Within HSE, the point defect In_Ga (site 3 of 7) in Ga7P5Sb2 [Cm] (1 out of 21) is found to have a computed widest gap near the Fermi level of 0.526 eV and a computed gap between filled and empty levels of 0.526 eV.

Within GGA-PBEsol, a (100)-oriented CaIrFeGe2 surface [I-4m2] (slab thickness = 6.1 Å) is found to have a surface energy of 1.58 J/m².

Ba2Si [Pnma] was studied in HSEsol, where its computed band gap equals 0.28 eV.

a (101)-oriented Hf5PtZn4 surface [P4/mmm] (slab thickness = 6.5 Å) was studied in r²SCAN, where its surface energy equals 1.94 J/m².